DFT results

PET-OMAD-S (machine-learned potential) run on ZnSnBaSb₂ [Cmc2₁, no. 36] finished: bulk modulus = 38 GPa
MACE-MPA-0 (machine-learned potential) run on Au₂IrCd₃ [P4/mmm, no. 123] (remark: doubtful: it relaxed to a cell whose proportions differ from the given one's by over 8%) finished: bulk modulus = 105 GPa
PBEsol run on RbKPdCl4 [Pmmm] finished: bulk modulus = 14 GPa
PBEsol run on SnLu₄C₂As [P6̄m2, no. 187] finished: bulk modulus = 97 GPa
PBEsol run on Ga₂B₃P₅ [Imm2, no. 44] finished: bulk modulus = 123 GPa
PBEsol+D3 run on SrPH [R3m, no. 160] finished: bulk modulus = 43 GPa
vdW-DF run on Rb₂KCsTe₂ [P3̄m1, no. 164] finished: bulk modulus = 15 GPa
PBEsol run on W3Ta4Mo5 [Imm2] finished: bulk modulus = 268 GPa
LDA run on cesium hexafluoroiodate(V) [R3̄, no. 148] finished: bulk modulus = 27 GPa
HSE06 run on Ga₂Mn₂YC [P4/mmm, no. 123] finished: bulk modulus = 100 GPa
r2SCAN run on RhW [Pmma, no. 51] finished: bulk modulus = 314 GPa
MACE-MPA-0 (machine-learned potential) run on Al₂CuRhTi₂ [P6̄m2, no. 187] finished: bulk modulus = 140 GPa